First-principles data

Formula	Space group	Method	Remark	Energy of mixing from VSn and TaSn in the P6/mmm structure [meV/atom]
TaVSn2	Imm2	GAM	doubtful: it includes the strain energy of another functional's geometry	25.67